Simulation summary

Sc4TiTaC5 [C2] by DFT-r2SCAN → ΔEf -0.74 eV per atom
PbSc16Si15O56 [#166] by DFT-r2SCAN → ΔEf -3.27 eV per atom
TlTaF8 [#2] by r²SCAN+rVV10 → ΔEf -2.90 eV per atom
La2GdHfO5N [#36] by DFT-r2SCAN → ΔEf -3.34 eV per atom
Sr7Sn23Sb2O32 [P1], no spin by DFT-HSE06 → ΔEf -1.57 eV per atom
Ca5Pb2O8 [Immm] by DFT-r2SCAN → ΔEf -2.48 eV per atom
HfIrSi [#62] by DFT-r2SCAN → ΔEf -1.16 eV per atom
K2CuAs [#63] by r²SCAN+rVV10 → ΔEf -0.45 eV per atom